DFT results

methylated a-SiO2 representing SiOCH, with surface densities of 2.8 nm⁻² for Si-CH3 and 1.4 nm⁻² for OH, reaction Co(CO)3(NO) → Co(CO)2(NO)* + CO at a full inhibitor layer of (dimethylamino)trimethylsilane (bound by SiMe3(NMe2) + H* → SiC3H9* + C2H7N; 0.7 per nm²), cell footprint 1.45 nm², gas pressure set to 10 Pa / transition-state theory on HSE06-D3(BJ)//r2SCAN+rVV10 (remark: not checked against measurements; from a constrained structure, not a true saddle; its electronic state is in doubt; one patch of a glass that a learned potential made; the slab may have a lower form; with estimated vibrations) / Arrhenius activation energy of the reaction from the adsorbed state (250 °C) 1.27 eV / log10 of the rate constant of the reaction from the adsorbed state in s⁻¹ (250 °C) 1.0 / log10 of the reverse rate constant in s⁻¹ (250 °C) 11.9 / log10 of the reaction probability per collision (250 °C) -11.3
amorphous HfO2 surface with an OH density of 6.7 nm⁻², reaction O-H* + Hf(OiPr)4 → O-Hf(OiPr)3* + iPrOH (Hf(OiPr)4 = tetraisopropoxohafnium) at a full inhibitor layer of (dimethylamino)trimethylsilane (bound by SiMe3(NMe2) + H* → SiC3H9* + C2H7N; 2.5 per nm²), cell footprint 1.19 nm², gas pressure set to 10 Pa / transition-state theory on ωB97M-V//r2SCAN+rVV10 (remark: not checked against measurements; a surface atom is drawn up, over an unknown barrier; from a constrained structure, not a true saddle; one patch of a glass that a learned potential made; the top may be a constrained point on the way into the layer; with estimated vibrations) / log10 of the reverse rate constant in s⁻¹ (250 °C) 9.4 / log10 of the reaction probability per collision (250 °C) -10.0
clean (100)-oriented TiN surface, reaction AlHMe2 → C2H6Al* + H* (by C-H scission, on the surface's metal atoms; AlHMe2 = hydridodimethylaluminium) at a full inhibitor layer of butanethiol (bound by BuSH → C4H9S* + ½ H2; 5.6 per nm²), less one molecule per cell,, in-plane cell area 1.78 nm² / r2SCAN+rVV10 (remark: not checked against measurements; other bonds change too; the inhibitors move aside, over an unknown barrier; the reference layer relaxed to a lower form) / reaction energy (from the separated reactants to the adsorbed products) -0.18 eV